Simulation summary

MACE-MPA-0 (machine-learned potential) predicts that Ru3Ni in Pmmm (+2% (001) biaxial strain, out-of-plane dimension fixed) has an energy relative to the unstrained cell of 20.48 meV/atom and a mean in-plane stress, positive in tension of 11.78 GPa.

PET-OMAD-S (machine-learned potential) predicts that Zr3Si3N8 in R3 (+2.4% biaxial strain in the (0001) plane) has an energy relative to the unstrained cell of 9.941 meV/atom and a mean in-plane stress, positive in tension of 5.576 GPa.

r2SCAN+D3(BJ) predicts that WSSe in P-6m2 ((0001) plane strained biaxially by +1.6%) has an energy relative to the unstrained cell of 8.167 meV/atom and a mean in-plane stress, positive in tension of 4.119 GPa.

r²SCAN gives Sr2HfTiO6 in Amm2 (-1.5% biaxial strain in the (100) plane) an energy relative to the unstrained cell of 5.562 meV/atom and a mean in-plane stress, positive in tension of -4.736 GPa.

PBE+D3(BJ) predicts that Bi2Te2S in R-3m (+1.2% biaxial strain in the (0001) plane) has an energy relative to the unstrained cell of 1.974 meV/atom and a mean in-plane stress, positive in tension of 0.848 GPa.

LDA gives In2PAs in Cm (-2% uniaxial deformation along [100]) an energy relative to the unstrained cell of 2.653 meV/atom and a uniaxial stress, positive in tension of -1.619 GPa.

PET-OMat-S (machine-learned potential) predicts that Ta2VN3 in P-6 (-2.25% (0001) biaxial strain, out-of-plane dimension fixed) has an energy relative to the unstrained cell of 24.29 meV/atom and a mean in-plane stress, positive in tension of -16.92 GPa.

PBEsol predicts that K2NaGaAs2 in Ibam ((001) plane strained biaxially by -2%) has an energy relative to the unstrained cell of 3.690 meV/atom and a mean in-plane stress, positive in tension of -1.057 GPa.